First-principles data

crystal; symmetry; system; method; remark; calculated highest occupied to lowest unoccupied eigenvalue gap [eV]; total spin magnetic moment of the cell [Bohr magnetons]
cubic barium disilicide (BaSi₂); P4₃32; Cr-for-Si substitution, 1 in 16; r2SCAN0; doubtful; 0.000; 4